Simulation summary

formula, space group, case, method, remark, result
RuRh2Pd, R-3m, "(11-20) face, 9.4 Å thick layer", r²SCAN, -, calculated E_gap 0.00 eV
Ba2AuZn3, Fmmm, "neutral Ba-site vacancy (V_{Ba}) (next to 2 Au and 10 Zn), 36-atom supercell", HSE, -, density of states within about 0.4 eV of the Fermi energy 0.583 states/eV per atom
Hf2TaPt9, P4/mmm, "neutral Hf-site vacancy (V_{Hf}), 24-atom supercell", r2SCAN+SOC, -, density of states within about 0.4 eV of the Fermi energy 0.390 states/eV per atom
TiNb3S6, P6322, "V substituting for Ti, 1 in 4", GGA-PBEsol, -, density of states within about 0.4 eV of the Fermi energy 0.274 states/eV per atom; DOS spin polarization near EF 68.95 %; net spin magnetic moment per cell 5.056 μ_B; largest on-site spin moment 1.646 μ_B
W5Ag2, C2/m, "(1 1 0) face, 4.4 Å thick layer", r2SCAN+SOC, -, calculated E_gap 0.00 eV
MnAuCuAl, F-43m, "(1 1 0) face, 4.3 Å thick layer", r²SCAN, doubtful, DOS spin polarization near EF -12.46 %
Ti4IrCu, -, "(110) thin film, film thickness ~8 Å", r²SCAN, -, E_vac − EF 4.11 eV
V4W5, I4/mmm, "Ti substituting for V, 8.33% Ti", LDA, doubtful, density of states within about 0.4 eV of the Fermi energy 0.858 states/eV per atom
CoGaB2O6, R-3, "neutral B-site vacancy (V_{B}), 40-atom supercell", r²SCAN, "doubtful: the run may have ended in a false, metastable or unconverged electronic or spin state", calculated largest energy gap near the Fermi level 0.498 eV; calculated E_LUMO − E_HOMO 0.000 eV
Ir3Ni4, I4/mmm, -, HISS, -, density of states within about 0.4 eV of the Fermi energy 0.696 states/eV per atom
CdZn3S3Se, Amm2, "neutral Zn-on-Cd antisite, 32-atom cell", r²SCAN, -, calculated largest energy gap near the Fermi level 1.712 eV; calculated E_LUMO − E_HOMO 1.712 eV
LaMnAl11, P-1, "Hg-for-Al substitution (Hg_{Al}) (next to 10 Al), 1 in every 22 substituted", r²SCAN, -, length of lattice vector a 5.251 Å; unit cell dimension b 6.892 Å; cell length c 7.108 Å; mean dopant–neighbour distance over the 10 closest atoms 2.838 Å; relative variation of the volume per atom 1.436 %
Na2CdBrCl3, Amm2, -, HSE, -, calculated E_gap 4.51 eV
CdBiSb, P1, "neutral Cd vacancy (site 2 of 2), 36-atom cell, from the pure elements", GGA-PBEsol, -, ΔEf 0.44 eV
ZrNbRuC, P-6m2, "(11-20) face, 4.7 Å thick layer", r²SCAN, -, E_surf 2.36 J m-2
FeIr2Rh, I4/mmm, "(1 0 0) face, 3.8 Å thick layer", r²SCAN, -, magnetic moment per atom 1.03 μ_B/atom